(11-20)-oriented N-phase sodium niobium oxide surface, t_film = 8.1 Å by LDA => average distance from each atom to its closest neighbor 1.928 Å, separation of the film's two opposite outermost atomic planes 8.816 Å, shortest nearest-neighbor distance 1.724 Å
GaTiCl6 in R3, 2D sheet, 2-layer by LDA => ionization energy 5.64 eV
Sn2SiGeSe8 in P-1 by MACE-MPA-0 (machine-learned potential) (remark: doubtful: the cell and its end members may not have kept one structure) => enthalpy of mixing ΔH_mix from the P21/c end members SnGeSe4 and SnSiSe4 3.874 meV atom⁻¹
Zr2HfSe6 in R-3, 2D sheet, 1 layer thick by r2SCAN+D3(BJ) => electron affinity (EA) 5.07 eV
SiGe in Imm2, Sn substituting for Ge (site 3 of 3), 1 in 15 by PBEsol => substitutional energy 0.35 eV
CoPd in R-3m, (11-20) surface, 8.0 Å film by MACE-MPA-0 (machine-learned potential) => surface energy γ 1.65 J/m2
(10-11)-oriented hexagonal diamond elemental silicon surface, H-passivated thin film, t = 10.3 Å by PBEsol => ionization energy 4.58 eV
CuPt-ordered GaInAs2 in R3m, (11-20) surface, 6.2 Å film by r2SCAN => surface energy γ 0.63 J/m2
InMgMn6C2 in Fm-3m by LDA (remark: doubtful: it includes the strain energy of another functional's geometry) => enthalpy of mixing ΔH_mix from the Pm-3m end members Mn3InC and Mn3MgC -6.644 meV atom⁻¹
Au3Ni2Fe3 in P2/m by PBEsol (remark: doubtful: it includes the strain energy of another functional's geometry) => ΔE_f 0.17 eV/atom
HfSiO4 (hafnium orthosilicate) in F-43m by PBE => a 8.244 Å
ordered Ga0.25Al0.75N in Pm by PET-OMat-S (machine-learned potential) => volume 10.9 Å³ per atom